Computed values

compound  case  functional  remark  thermodynamic charge-state transition energy (0/-1) measured from the valence band top of 4H-SiC [eV]
a C dangling bond (backed by three Si, a C adatom on the hollow site) with added H near the interface of SiO2 on the polar faces of 4H-SiC (model 3)  0.4 Å into the amorphous SiO2 from interface 1, the Si face, (0001), of 4H-SiC against SiO2  r2SCAN meta-GGA  one site in one model; one charge is only metastable; a lower structure may be missing; the same calculation in HSE06 missed its lab check  2.97